Calculated properties

## HBr-modified a-HfO2 (7.5 HBr per nm² added to the bare surface), recoil ejection of Br from the surface, kick along the outward normal to the Br atom, which has no covalent bonds to the surface and lies 2.23 Å below the highest atom, 1.19 nm² cell at 0 K
r²SCAN results
remark: a learned potential made the glass
Br-H distance at its nearest contact with the surface (before the kick): 2.21 Å
pre-recoil Bader charge Q_B of the Br that receives the kick: -0.70 e